compound & space group & system & theory & remark & result & measured \\
\hline
Mg$_{2}$AlSbN$_{4}$(110) surface & Pmn2$_{1}$ & - & DFT-r2SCAN & - & surface energy 1.59 J/m2 & - \\
MnCo$_{2}$Ga$_{4}$ & R-3m & - & DFT-r2SCAN & - & density 8.05 g cm⁻³; ΔE vs. competing phases -7 meV per atom; cohesion energy 3.66 eV/atom; DOS at the Fermi level 0.35 per eV per atom & - \\
MnOs(100) surface & Pmma & - & DFT-r2SCAN & - & WF 4.71 eV & - \\
MoB & I4$_{1}$/amd & - & DFT-r2SCAN & - & resistivity ρ at 300 K 13.3 μΩ cm & resistivity 45 μΩ cm (α, tetragonal) \\
arsenopyrite-type FeAsTe & - & - & DFT-r2SCAN & - & mean atomic volume 17.9 Å3/atom & - \\
Au$_{4}$InSb$_{3}$ & P-6m2 & - & r2SCAN+rVV10 & - & bulk modulus 97 GPa & - \\
Sc$_{3}$IrO$_{6}$ & R-3 & - & DFT-r2SCAN & - & net magnetization 0.00 μB/atom & - \\
AlB2-type YB$_{2}$ & - & - & DFT-r2SCAN & - & shear modulus of elasticity 158 GPa; modulus of elasticity in tension 360 GPa & - \\
AuCN & P6mm & - & BSE on r2SCAN & - & C K-edge linear dichroism 14.50 Mb; BSE core-exciton binding energy of the first C K-edge peak 1.0 eV & - \\
pyroxene-type BiGaO$_{3}$(012) surface & - & - & r2SCAN+rVV10 & - & surface energy 0.85 J/m2 & - \\
LaRu$_{2}$Si$_{2}$ & I4/mmm & - & r2SCAN, intrinsic part, bands filled at 300 K & - & σ$_{SH}$ (r2SCAN, spin ∥ spin current) 109 ħ/e S/cm; intrinsic spin Hall conductivity calculated with r²SCAN 50 ħ/e S/cm & - \\
Cu$_{2}$CdSnSeS$_{3}$ & Cm & - & r2SCANh & - & net magnetization 0.00 μB/atom & - \\
Th$_{2}$NiC$_{2}$ & I4/mmm & - & DFT-r2SCAN & - & formation enthalpy -0.46 eV/atom & - \\
Mg$_{3}$CdO$_{4}$(210) surface & Pm-3m & - & DFT-r2SCAN & - & surface energy 1.23 J/m2 & - \\
NaCu$_{3}$S$_{3}$ & R-3 & - & DFT-r2SCAN & - & theoretical band gap E$_{g}$ 0.00 eV & - \\
Ti$_{2}$VC$_{3}$ & Immm & - & r2SCAN with the coupling to phonons & - & Sommerfeld coefficient γ (r2SCAN, SOC-corrected where applicable) 7.41 mJ/(mol K²) & - \\
LaNiGe2 & Cmcm & - & DFT-r2SCAN & - & bulk resistivity times mean free path, ρ$_{0λ}$ 16.0 10⁻¹⁶ Ω m²; resistivity times electron mean free path along the axis where the product is smallest 13.0 10⁻¹⁶ Ω m²; resistivity scaling figure of merit ρ$_{0}$ × λ (worst axis) 25.3 10⁻¹⁶ Ω m²; net transport spin polarization along the majority-spin direction 0.00 % & - \\
xenotime-type HoAsO$_{4}$ & - & - & DFT-HSE06 & 4f levels left out & theoretical band gap E$_{g}$ 6.12 eV & - \\
CsSmMnSe$_{3}$ & Cmcm & - & r2SCAN+rVV10 & - & shear modulus of elasticity 17 GPa; modulus of elasticity in tension 43 GPa & - \\
wakefieldite (YVO$_{4}$) & - & temperature: 900, bands: hse06, carriers: electrons, doping: 19 & phonons at Γ and the response to a field (r2SCAN) & - & ε$_{static}$ as supplied to AMSET 11.2; effective energy of the polar optical phonons 62 meV & - \\
Cd$_{11}$In(411) surface & I4$_{1}$/amd & - & DFT-r2SCAN & perhaps lowered by a distortion & surface energy 0.50 J/m2 & - \\
Cu$_{3}$HfTe$_{4}$(211) surface & P-43m & - & r2SCAN+rVV10 & - & surface energy 0.67 J/m2 & - \\
Mg$_{2}$ZnP$_{2}$ & P3m1 & start: r²SCAN, carriers: holes & G₀W₀@r2SCAN & - & G₀W₀ quasiparticle hole mass in the direction of smallest mass 0.22 m₀; G₀W₀ quasiparticle hole mass in the direction of largest mass 1.64 m₀; G0W0 hole density-of-states effective mass 0.79 m₀; assured DOS mass m$_{d}$* for holes from G₀W₀ 0.79 m₀; G₀W₀ valence-band complexity factor 1.9; assured hole Fermi-surface complexity factor N$_{v}$*K* at the G₀W₀ level 1.9 & - \\
chalcopyrite MgSiP$_{2}$(110) surface & - & - & r2SCAN+rVV10 & - & surface energy 1.02 J/m2 & - \\
Sr3Al2P4 & C2/c & - & Boltzmann equation in r2SCAN+rVV10 & - & off-diagonal fraction κ$_{OD}$/κ$_{L}$ at room temperature (BTE, r2SCAN) 6.30 %; highest-to-lowest directional ratio of lattice thermal conductivity κ$_{l}$ at room temperature obtained by solving the BTE with r2SCAN force constants 1.25; r2SCAN BTE phonon thermal conductivity κ$_{ph}$ in the direction of poorest heat conduction at room temperature 2.41 W/m-K; mean relative spectral width of the phonon modes at room temperature from Boltzmann transport theory at the r²SCAN level 1.57 %; direction-averaged lattice contribution to the thermal conductivity at room temperature from Boltzmann transport theory at the r2SCAN level 2.80 W/m-K & - \\
USi$_{3}$(111) surface & Pm-3m & - & DFT-r2SCAN & - & surface energy 1.24 J/m2 & - \\
ZnAlAsS & Pmn2$_{1}$ & - & a fit to the RPA's screening (on r2SCAN's bands) & - & range-separation parameter of the model dielectric function 1.22 Å⁻¹ & - \\
NiVO$_{3}$ & P-1 & - & r2SCAN+U & without scattering by spins & lattice thermal conductivity along the a axis at room temperature from the Boltzmann transport equation with r2SCAN+U 13.06 W/m-K; b-axis κ$_{L}$ at room temperature from the phonon BTE with r2SCAN+U 11.68 W/m-K; phonon thermal conductivity in the c direction at room temperature from the BTE with r2SCAN+U force constants 11.81 W/m-K; phonon thermal conductivity κ$_{ph}$ in the direction where it is highest, from the Boltzmann equation with r2SCAN+U at room temperature 13.44 W/m-K; average κ$_{L}$ at room temperature without isotope scattering (r2SCAN+U, phonon BTE) 12.48 W/m-K & - \\
PbLa$_{2}$Te$_{4}$ & I-42d & - & DFT-HSE06 & - & theoretical smallest valence-to-conduction band separation at the same k-point 1.78 eV; theoretical band-gap energy (incl. SOC) 1.29 eV; density 7.20 g cm⁻³; ΔE vs. competing phases 36 meV per atom & - \\
chernovite-(Y) (YAsO$_{4}$) & - & - & QSGW with the vertex & - & bandgap E$_{g}$ (QSGW + vertex) 7.91 eV; minimum direct band gap from QSGW with vertex corrections 7.91 eV & - \\
InSn$_{3}$ & I4/mmm & - & r2SCAN, from the optical spectrum & - & Drude plasma frequency 10.17 eV & - \\
ThNiSn & F-43m & - & Boltzmann equation in r2SCAN+rVV10 & - & off-diagonal fraction κ$_{OD}$/κ$_{L}$ at room temperature (BTE, r2SCAN) 2.00 %; highest-to-lowest directional ratio of lattice thermal conductivity κ$_{l}$ at room temperature obtained by solving the BTE with r2SCAN force constants 1.00; r2SCAN BTE phonon thermal conductivity κ$_{ph}$ in the direction of poorest heat conduction at room temperature 7.04 W/m-K; mean relative spectral width of the phonon modes at room temperature from Boltzmann transport theory at the r²SCAN level 1.20 %; direction-averaged lattice contribution to the thermal conductivity at room temperature from Boltzmann transport theory at the r2SCAN level 7.04 W/m-K & - \\